Computed values

We ran ωB97M-V//r2SCAN+rVV10 on the reaction Ru(PhEt)(Et-chd) → Ru(PhEt)* + Et-chd (Ru(PhEt)(Et-chd) = (1-ethyl-1,4-cyclohexadiene)(ethylbenzene)ruthenium) at a full inhibitor layer of (dimethylamino)trimethylsilane (bound by SiMe3(NMe2) + H* → SiC3H9* + C2H7N; 2.8 per nm²) on a-SiO$_{2}$ (4.1 OH/nm²) (1.45 nm² supercell) (remark: not checked against measurements; a higher saddle may lie on the way; from a constrained structure, not a true saddle; one patch of a glass that a learned potential made; the constraint may raise the top; the slab has a lower form; the top is only rough) and found that its transition-state energy referenced to the reactants at infinite separation is 3.04 eV and its shift of the transition-state energy by the inhibitor, inhibited less uninhibited surface, each at its best site is 2.65 eV.
When the elementary step CH$_{2}$C(O)CHCCH* + * → CH$_{2}$C(O)CHC* + CH* on Mo(110) is calculated with harmonic transition-state theory on r2SCAN+rVV10//rev-vdW-DF2 (remark: the same calculation in rev-vdW-DF2 missed its lab check on barriers), the log10 k$_{f}$(200 °C) in s⁻¹ is 4.8, the log10 k$_{f}$(300 °C) in s⁻¹ is 6.3, the log10 k$_{f}$(400 °C) in s⁻¹ is 7.4 and the log10 of the site-normalized backward rate constant in s⁻¹ at unit coverages, 300 °C is 1.6.